mBEEF run on ReNb3Se8 (Cm, #8), 2D form, 1L finished: E_vac − E_CBM = 5.5 eV
r2SCAN+rVV10 run on BiCoRbCl6 (11-20) (P312, #149), film thickness 6.7 Å finished: E_vac − E_CBM = 4.6 eV
HSE run on LaO3 (001) (Cmcm, #63), film thickness 8.3 Å finished: E_vac − E_CBM = 3.2 eV
WC run on Ga2Al2NP3 (Cm), (010) surface, 3.7 Å film finished: E_vac − E_CBM = 3.6 eV